At the GW (G₀W₀@PBEsol) level, tetragonal Cl2I2K2Mg [I4/mmm] (pressurized to 2 GPa) shows an absorption edge at α = 10 μm⁻¹ of 7.321 eV, a reflectance at 589 nm of 7.431 %, an index of refraction at 589 nm of 1.750, an absorption index k at 589 nm of 0.000, an index of refraction at 193 nm of 2.133 and an absorption index k at 193 nm of 0.058.